Computed values

When Al2CuPt (P2/m) is calculated with DFT-PBEsol, the mean bond length between the Pt site and its 12 nearest neighbours is 2.707 Å.